Simulation summary

The Si_{Hf}–N_{O} complex in HZO (space group #7) (polar orthorhombic phase, Hf and Zr in alternate (001) planes, charge 0, spin 1/2, on the O site with 2 Hf and 1 Zr at a mean 2.11 Å, about C1 symmetry, nucleus: O with 2 Zr at 2.11 to 2.34 Å and 2 Hf at 2.15 to 2.22 Å, 2.9 Å from the atom with the most spin) was studied in r²SCAN on HSE06 geometries (remark: this charge is never the stable one), where its quadrupole coupling eQVzz/h of ¹⁷O equals -1.58 MHz and its net spin on the atom (in its Voronoi cell) equals 0.017 electrons. The Nb_{Hf}–Lu_{Hf} complex in monoclinic hafnium oxide (charge -1, spin 1/2, about C1 symmetry, nucleus: O with 1 Nb at 2.02 Å and 2 Hf at 2.07 to 2.12 Å, 2.02 Å from the atom with the most spin) was studied in r²SCAN on HSE06 geometries (remark: the sign means little, as η is near 1), where its quadrupole coupling eQVzz/h of ¹⁷O equals -1.41 MHz. Within r²SCAN on HSE06 geometries, the Va_{O}–Hf_{Al} complex in α-alumina (space group #167) (charge -1, spin 1, about C1 symmetry, nucleus: O with 4 Al at 1.82 to 1.97 Å, 3.15 Å from the atom with the most spin) (remark: the ground state is unsure) is found to have a quadrupole coupling eQVzz/h of ¹⁷O of 2.08 MHz and a net spin on the atom (in its Voronoi cell) of 0.053 electrons.